Formula, Space group, Case, Method, Longest Cd–neighbour distance in the first coordination sphere [Å], Mean lateral strain ε_lat [%]
monoclinic Au3 Cd2, #12, [010] axis strained uniaxially by +1%, DFT (PBEsol), 3.031, -0.451